DFT results

a-As2Se3, one triplet O2 molecule, at one cell's bottleneck, centred 1.57 Å from the nearest atom of the undisturbed glass, closest contact O to As 2.91 Å by transition-state theory on r²SCAN+rVV10 (remark: not checked against measurements; a learned potential made the glass; the search can miss sites where the gas takes an electron or reacts; one of the path's saddles is unconfirmed, so the barrier may be too low; uncertain by an order of magnitude or more; a real film may be far more permeable) → log10(P in mol/m/s/Pa) for the given cell, dilute-gas regime, 25 °C -25.3, log10(P in mol/m/s/Pa) for the given cell, dilute-gas regime, 200 °C -21.4, log10(P in mol/m/s/Pa) for the given cell, dilute-gas regime, 400 °C -19.4